ErFe2Si2 in I4/mmm, No. 139 / r2SCAN / Curie temperature without 4f moments 972 K / mean field temperature without 4f moments 1630 K / Curie Weiss temperature without 4f moments 1630 K / magnon bandwidth 735 meV / spin wave stiffness 357 meV Å² / exchange stiffness 9.3 pJ/m